GGA-PBEsol run on Sn2PbC (space group I-42d) finished: bulk modulus B0 = 63 GPa
GGA-PBEsol run on Sc6Bi2SbS3 (space group C2/m) finished: bulk modulus B0 = 85 GPa
GGA-PBEsol run on Cs2PoBr5Cl (space group I4mm) finished: bulk modulus B0 = 11 GPa
PET-OMAD-S (machine-learned potential) run on InB4PAs4 (space group I-4) finished: bulk modulus B0 = 116 GPa
PET-OMAD-S (machine-learned potential) run on Y2IrIn (space group P4/mmm) finished: bulk modulus B0 = 78 GPa
GGA-PBEsol run on Sc2SbSe (space group P-6m2) finished: bulk modulus B0 = 77 GPa
GGA-PBEsol run on Be2Zn3STe4 (space group R3m) finished: bulk modulus B0 = 57 GPa
r²SCAN run on VMo5Ni2 (space group P-4m2) finished: bulk modulus B0 = 255 GPa
rVV10 run on Hf2N2AtBr (space group C2/c) finished: bulk modulus B0 = 42 GPa
MACE-MPA-0 (machine-learned potential) run on KLiZnO2 (space group P3m1) finished: bulk modulus B0 = 66 GPa
MACE-MPA-0 (machine-learned potential) run on VNi5 (space group P4/mmm) finished: bulk modulus B0 = 200 GPa
MACE-MPA-0 (machine-learned potential) run on KRbLaYTe2S2 (space group P2/m) finished: bulk modulus B0 = 28 GPa
GGA-PBEsol run on VAlC2 (space group P3m1) finished: bulk modulus B0 = 187 GPa
MACE-MPA-0 (machine-learned potential) run on InAuSn (space group I4/mmm) finished: bulk modulus B0 = 55 GPa
MACE-MPA-0 (machine-learned potential) run on Fe4AlGe3 (space group Im-3m) finished: bulk modulus B0 = 196 GPa
PET-OMat-S (machine-learned potential) run on YNb2Ru3 (space group P4/mmm) finished: bulk modulus B0 = 148 GPa
GGA-PBEsol run on Pb3CdS4 (space group R-3m) finished: bulk modulus B0 = 65 GPa
GGA-PBEsol run on La2AgSi (space group Fm-3m) finished: bulk modulus B0 = 65 GPa
GGA-PBEsol run on RhNi4Al5 (space group P4/mmm) finished: bulk modulus B0 = 181 GPa
MACE-MPA-0 (machine-learned potential) run on In3AlSe6 (space group R3) finished: bulk modulus B0 = 58 GPa
GGA-PBEsol run on V4InAlC2 (space group P-6m2) finished: bulk modulus B0 = 176 GPa
GGA-PBEsol run on BaRh2Sb2 (space group I4/mmm) finished: bulk modulus B0 = 68 GPa
GGA-PBEsol run on Ta2NbMo3 (space group P4/mmm) finished: bulk modulus B0 = 243 GPa
GGA-PBEsol run on MnFe2Al3 (space group Cmmm) finished: bulk modulus B0 = 145 GPa
r²SCAN run on Sr3LaFe4C4 (space group I4mm) finished: bulk modulus B0 = 67 GPa
SevenNet-l3i5 (machine-learned potential) run on Cu2CdSiS2Se2 (space group Fmm2) finished: bulk modulus B0 = 64 GPa
GGA-PBEsol run on In4Si3GeO14 (space group P1) (remark: doubtful: the cell isn't fully relaxed) finished: bulk modulus B0 = 140 GPa
PET-MAD-S 1.6 (machine-learned potential) run on Sc2BiSe (space group R-3m) finished: bulk modulus B0 = 63 GPa
GGA-PBEsol run on In4GaSb5 (space group I-4) finished: bulk modulus B0 = 44 GPa
PET-OMat-S (machine-learned potential) run on HfPd2Cu (space group I4/mmm) finished: bulk modulus B0 = 163 GPa
rVV10 run on PtTa2S4Se2 (space group C2/m) finished: bulk modulus B0 = 46 GPa
GGA-PBEsol run on Al2AsSb (space group R3m) finished: bulk modulus B0 = 61 GPa